Q: What does r2SCAN meta-GGA give for Ba$_{2}$Ir$_{2}$Al$_{7}$In (space group P2/m)?
A: The mean separation ⟨d⟩ between indium and its 2 closest neighbors is 2.598 Å and the mean separation ⟨d⟩ between aluminum and its 2 closest neighbors is 2.591 Å.